DFT results

[rev-vdW-DF2] solid Co(cod)(C5H5), molecular solid, P21/c, 4 f.u. per primitive cell: mean distance between bonded cobalt and carbon atoms = 2.048 Å, nearest C–H distance between neighboring molecules = 2.60 Å, shortest H···H contact between neighboring molecules = 2.19 Å, shortest C···C contact between neighboring molecules = 3.47 Å, nearest Co–C distance between neighboring molecules = 4.19 Å
[rev-vdW-DF2] solid Co(C5H5)2, molecular crystal, space group P21/c, 2 formula units per primitive cell, hypothetical packing copied from the Fe analogue: mean distance between bonded cobalt and carbon atoms = 2.096 Å, nearest C–H distance between neighboring molecules = 2.70 Å, shortest C···C contact between neighboring molecules = 3.48 Å, shortest H···H contact between neighboring molecules = 2.35 Å, nearest Co–C distance between neighboring molecules = 4.33 Å